Formula; Space group; System; Functional; Remark; Work function [eV]
CaIn2Ir4Sn4; -; (001) film, about 14 Å thick (on the ordered crystal's own axes); PBEsol; -; 4.69
Sr2PdAuIn4; Amm2, No. 38; (010) slab, d_slab = 6.8 Å; r²SCAN+SOC; -; 3.39
Fe2Sb3; R-3c, No. 167; (10-11) slab, d_slab = 10.4 Å; r²SCAN; doubtful; 4.58
MgAg2Cu; I4/mmm, No. 139; (100) slab, d_slab = 6.0 Å; r²SCAN; -; 4.16
BaCu2In; R-3m; (11-20) surface, 6.7 Å film; r²SCAN; -; 3.18
La6CuSe5; C2/m, No. 12; (010) slab, d_slab = 19.1 Å; HSE06; -; 2.60
SrIn5; P6/mmm; (11-20) surface, 10.3 Å film; TM; -; 3.57
IrRh3Cu3; P63/m, No. 176; (0001) slab, d_slab = 6.5 Å; PBEsol; -; 5.24
Ni3Cu; Imm2, No. 44; (100) slab, d_slab = 3.7 Å; r²SCAN; -; 4.43
V4Pd; Fmmm, No. 69; (010) slab, d_slab = 8.5 Å; HSE06; -; 4.80
Pu2Pd2In; P4/mbm, No. 127; (100) slab, d_slab = 11.1 Å; HSE06; not the ground state; 3.00
LaPdHg; P-62m; (10-10) surface, 6.7 Å film; PBEsol; -; 3.05